[r2SCAN+rVV10 with HSE06 band edges] La2O3(01-11) (P-3m1) on Ge(111) (Fd-3m), fit 2: VBO (La2O3 relative to Ge) = -3.44 eV, CBO (La2O3 relative to Ge) = 1.17 eV
[r2SCAN+rVV10 with HSE06 band edges] MoTe2(0001) (P63/mmc) on MgH2(110) (P42/mnm), fit 2: VBO (MoTe2 relative to MgH2) = 2.19 eV, CBO (MoTe2 relative to MgH2) = -1.48 eV
[r2SCAN+rVV10] BP(110) (F-43m) with a La(0001) (P63/mmc) overlayer, fit 3 (remark: this method failed a lab check: work of separation): W_sep = 2.60 J m-2
[r2SCAN+rVV10 with HSE06 band edges] Li3TaO4(001) (C2/c) on FeSi(100) (P213): VBO (Li3TaO4 relative to FeSi) = -3.44 eV, CBO (Li3TaO4 relative to FeSi) = 1.26 eV